Crystal & Case & Method & S = 1 state energy relative to S = 0 [kJ/mol] \\
\hline
gaseous Pd(C7H5O2)2 (C7H5O2 has SMILES O=c1cccccc1[O-]) & from the crystal with space group P21/c, 4 formula units per primitive cell & r2SCAN on an unrelaxed geometry taken from a crystal & 191 \\